Formula	Space group	Theory	Density [g/cm³]	Energy above competing phases [meV/atom]
AsCl5	Pmmn	rev-vdW-DF2	2.50	57